DFT results

1. eulytine (Bi₄Si₃O₁₂): r²SCAN mass per unit volume 6.74 g/cm³, atomisation energy per atom 5.19 eV per atom [experimental value: density = 6.76 g/cm³ (eulytite, X-ray density)]
2. Y₄ZrNi₂₅ [Cmmm, No. 65]: r²SCAN mass per unit volume 8.09 g/cm³, signed distance to the hull of all other phases (positive above) 7 meV atom⁻¹, atomisation energy per atom 4.90 eV per atom, total density of states (TDOS) at E_F 0.71 per eV per atom
3. RbReO₄ [Pbcn, No. 60]: r²SCAN mass per unit volume 4.64 g/cm³, signed distance to the hull of all other phases (positive above) 19 meV atom⁻¹, atomisation energy per atom 5.31 eV per atom [experimental value: RbReO4 (H0_4, I41/a): density = 4.99 g/cm³]
4. NaLi5Ga8Sb2Te12 [P1]: r²SCAN mass per unit volume 4.68 g/cm³, signed distance to the hull of all other phases (positive above) 16 meV atom⁻¹, atomisation energy per atom 2.94 eV per atom
5. LaCuSi [P6₃/mmc, No. 194]: r²SCAN mass per unit volume 5.93 g/cm³, signed distance to the hull of all other phases (positive above) -41 meV atom⁻¹, atomisation energy per atom 4.83 eV per atom, total density of states (TDOS) at E_F 0.30 per eV per atom
6. La₂AlP₃ [Pnma, No. 62]: r²SCAN mass per unit volume 4.68 g/cm³, atomisation energy per atom 5.05 eV per atom, total density of states (TDOS) at E_F 0.022 per eV per atom
7. Ti₉Pb₂C₆ [P-31m, No. 162]: r²SCAN mass per unit volume 6.37 g/cm³, signed distance to the hull of all other phases (positive above) 45 meV atom⁻¹, atomisation energy per atom 6.28 eV per atom, total density of states (TDOS) at E_F 0.40 per eV per atom
8. Ti₇Rh₁₀Ga₃ [C2/m, No. 12]: r²SCAN mass per unit volume 9.00 g/cm³, signed distance to the hull of all other phases (positive above) 18 meV atom⁻¹, atomisation energy per atom 5.66 eV per atom, total density of states (TDOS) at E_F 0.34 per eV per atom
9. SrCN₂ [Pa-3, No. 205]: r2SCAN+rVV10 mass per unit volume 3.39 g/cm³, signed distance to the hull of all other phases (positive above) 10 meV atom⁻¹, atomisation energy per atom 5.81 eV per atom
10. Ba2Ag2ZnO2Se2 [Cmce]: r²SCAN mass per unit volume 6.68 g/cm³, signed distance to the hull of all other phases (positive above) 21 meV atom⁻¹, atomisation energy per atom 4.06 eV per atom
11. Mg₂ZnTe₃ [Pnnm, No. 58]: r2SCAN+rVV10 mass per unit volume 4.30 g/cm³, signed distance to the hull of all other phases (positive above) 32 meV atom⁻¹, atomisation energy per atom 2.97 eV per atom
12. Nd₂CuGa₃ [P6/mmm, No. 191]: r²SCAN mass per unit volume 7.20 g/cm³, signed distance to the hull of all other phases (positive above) 13 meV atom⁻¹, total density of states (TDOS) at E_F 0.64 per eV per atom
13. BaTi₁₀Tc₈Ge₂ [P4/nmm, No. 129]: r²SCAN mass per unit volume 6.95 g/cm³, signed distance to the hull of all other phases (positive above) 13 meV atom⁻¹, atomisation energy per atom 5.66 eV per atom, total density of states (TDOS) at E_F 0.73 per eV per atom
14. Sc₁₅Ru₈Pt₈Si [F-43m, No. 216]: r²SCAN mass per unit volume 9.64 g/cm³, signed distance to the hull of all other phases (positive above) 54 meV atom⁻¹, atomisation energy per atom 6.02 eV per atom, total density of states (TDOS) at E_F 0.30 per eV per atom
15. BaAu₂SnSe₄ [P-42₁c, No. 114]: r²SCAN mass per unit volume 6.82 g/cm³, signed distance to the hull of all other phases (positive above) 24 meV atom⁻¹, atomisation energy per atom 3.61 eV per atom
16. Li3NbS4 [I41/amd]: r2SCAN+rVV10 mass per unit volume 2.98 g/cm³, signed distance to the hull of all other phases (positive above) -21 meV atom⁻¹, atomisation energy per atom 4.35 eV per atom [experimental value: Li3NbS4 (rock salt): density = 2.92 g/cm³ (powder, mechanochemically prepared, may contain amorphous phase, gas pycnometry)]